Q: What does optB88-vdW//rev-vdW-DF2 give for the reaction Al(EtCp)(CH3)* → Al(CH3)* + (EtCp)* on Al/Ni-terminated NiAl(110) (remark: the same calculation in rev-vdW-DF2 missed its lab check)?
A: The activation energy from the adsorbed reactant is 0.44 eV.

Task: estimate the RPBE//rev-vdW-DF2 result for scission of chemisorbed Mo(CO) into adsorbed Mo and adsorbed CO on tetragonal MoSi$_{2}$(112) terminated by Si.
Answer: activation energy from the adsorbed reactant 1.35 eV

Q: What does optB88-vdW//rev-vdW-DF2 give for CH$_{3}$CH(CH$_{2}$)CH$_{3}$ ligand loss from Al(CH$_{3}$CH(CH$_{2}$)CH$_{3}$)(Me-amd)* to give Al(Me-amd)* and CH$_{3}$CH(CH$_{2}$)CH$_{3}$* on the Al/Co termination of CoAl(110) (Me-amd: N,N'-dimethylacetamidinate) (remark: the same calculation in rev-vdW-DF2 missed its lab check)?
A: The activation energy from the adsorbed reactant is 0.36 eV.

Task: estimate the RPBE//rev-vdW-DF2 result for scission of surface-bound Mo(CO)$_{2}$ into surface-bound Mo(CO) and CO on Mo(321) (remark: the saddle has no imaginary mode on a rigid slab).
Answer: activation energy from the adsorbed reactant 0.60 eV

Task: estimate the rev-vdW-DF2 result for scission of surface-bound Ru(PF$_{2}$)(PF$_{3}$)$_{2}$ into surface-bound Ru(PF$_{3}$)$_{2}$ and PF$_{2}$ on Ru(0001) (remark: this method missed its lab check).
Answer: activation energy from the adsorbed reactant 0.69 eV

Task: estimate the RPBE//rev-vdW-DF2 result for the reaction Sc(Cp)* → Sc(cyclo[CCHCHCHCH])* + H* on Sc/Si-terminated ScSi(010) (axes c < a < b) (remark: the program warned about an electronic state).
Answer: activation energy from the adsorbed reactant 0.94 eV

Q: What does rev-vdW-DF2 give for the dissociation step cyclo[CH(O)CHCHCHCHCH]_ads → C$_{6}$H$_{6}$_ads + O_ads on the Rh(211) slab (remark: this method missed its lab check)?
A: The activation energy from the adsorbed reactant is 0.63 eV.

Task: estimate the RPBE//rev-vdW-DF2 result for the surface reaction cyclo[CH(SiCl)CHCHCHCH](ads) → Cp(ads) + SiCl(ads) on Si-terminated PtSi(011) in the b < a < c setting.
Answer: activation energy from the adsorbed reactant 0.64 eV

Task: estimate the r2SCAN+rVV10//rev-vdW-DF2 result for CCH$_{2}$CH$_{2}$CH(O)CHC(ads) → CCHCH$_{2}$CH(O)CHC(ads) + H(ads) on the W(110) surface (remark: the same calculation in rev-vdW-DF2 missed its lab check).
Answer: activation energy from the adsorbed reactant 0.39 eV

Q: What does RPBE//rev-vdW-DF2 give for the reaction Ru(Me-amd)* → Ru(CH3NC(CH3)NCH2)* + H* on Al-terminated RuAl(100) (Me-amd: N,N'-dimethylacetamidinate) (remark: the barrier may be too low, as DFT didn't follow the whole path)?
A: The activation energy from the adsorbed reactant is 0.68 eV.

Task: estimate the optB88-vdW//rev-vdW-DF2 result for the surface reaction CH$_{3}$CH_ads → CH$_{3}$C_ads + H_ads on TiN(100), N/Ti termination (remark: the same calculation in rev-vdW-DF2 missed its lab check).
Answer: activation energy from the adsorbed reactant 0.99 eV

Q: What does RPBE//rev-vdW-DF2 give for the decomposition of surface-bound Ta(CH$_{3}$)F$_{4}$ to surface-bound TaF$_{4}$ and CH$_{3}$ on aluminum-terminated Al$_{3}$Ta(110)?
A: The activation energy from the adsorbed reactant is 0.19 eV.

Task: estimate the RPBE//rev-vdW-DF2 result for CHCC* → CH* + C2* on O-precovered, Si-terminated CoSi$_{2}$(111) (8.1 O/nm²) (slab area 1.12 × 10⁻¹⁴ cm² per cell) (remark: the surface itself rearranges; the layer rearranges into a lower form than its reference; an adsorbed state may be short-lived; the layer has a lower arrangement that the search missed; the barrier may be too high, as the path starts above the reactants' lowest state; counts from the reactant's rearranged layer; the top may be too high, as its layer is in a higher form than the reactant's; the search may have missed a lower arrangement of the layer; may include a further rebuilding of the surface).
Answer: activation energy from the adsorbed reactant 1.74 eV and E$_{a}$,rev (from separately adsorbed products) 0.54 eV

Task: estimate the rev-vdW-DF2 result for MoO$_{2}$(NH$_{2}$)Br$_{2}$* → MoO$_{2}$Br$_{2}$* + NH$_{2}$* on the Mo/N-terminated β-Mo$_{2}$N(001) surface (remark: this method missed its lab check; further bonds break past the saddle).
Answer: activation energy from the adsorbed reactant 0.57 eV

Task: estimate the optB88-vdW//rev-vdW-DF2 result for cleavage of CH$_{2}$C(CH$_{2}$)N* into CH$_{2}$CN* and CH$_{2}$* on δ-Ni$_{2}$Si(100) terminated by Ni (axis convention b < a < c) (remark: the same calculation in rev-vdW-DF2 missed its lab check).
Answer: activation energy from the adsorbed reactant 1.42 eV

Q: What does r2SCAN+rVV10//rev-vdW-DF2 give for the elementary step CH₂NCCH* → CH₂NCC* + H* at the Ni/Si-terminated (111) surface of NiSi (remark: the same calculation in rev-vdW-DF2 missed its lab check; the surface itself rearranges; the barrier may be too low, as DFT didn't follow the whole path)?
A: The activation energy from the adsorbed reactant is 1.67 eV and the transition-state energy relative to the gas-phase reactant is -2.57 eV.